| crystal | space group | functional | K0 [GPa] |
|---|---|---|---|
| Ag4SSe | Amm2 | PBE | 24 |